DFT results

- GeSb2Se6 (P-31m): r2SCAN+rVV10 density 5.57 g/cm³, energy above competing phases 87 meV/atom, cohesive energy 3.05 eV/atom, states at Fermi level 0.40 per eV per atom
- InSnSb (I$\bar{4}$m2): r2SCAN+rVV10 formation energy -0.01 eV per atom